Calculated properties

r²SCAN+U run on Co₃La₂BaO₉ (space group P3̄) finished: worst-axis ρ0λ = 60.3 ×10⁻¹⁶ Ω m², current spin polarization = 100 %
DFT-r2SCAN run on CaPd2Sb2 (space group I4/mmm) finished: worst-axis ρ0λ = 18.7 ×10⁻¹⁶ Ω m²
DFT-r2SCAN run on IrYLa₂Sr (space group P4/mmm) finished: worst-axis ρ0λ = 23.8 ×10⁻¹⁶ Ω m²
DFT-r2SCAN run on Ta₂ZrC₃ (space group Immm) finished: worst-axis ρ0λ = 10.6 ×10⁻¹⁶ Ω m²
DFT-r2SCAN run on Ga₅Rh₆Cr (space group Cmmm) finished: worst-axis ρ0λ = 32.6 ×10⁻¹⁶ Ω m²
DFT-r2SCAN run on In₅MgSc₂ (space group Amm2) finished: worst-axis ρ0λ = 19.0 ×10⁻¹⁶ Ω m²
DFT-r2SCAN run on Zr₃PdS₆ (space group R3̄) finished: worst-axis ρ0λ = 182 ×10⁻¹⁶ Ω m²
r²SCAN+rVV10 run on PdCo₂La₆ (space group P3̄1m) finished: worst-axis ρ0λ = 21.9 ×10⁻¹⁶ Ω m²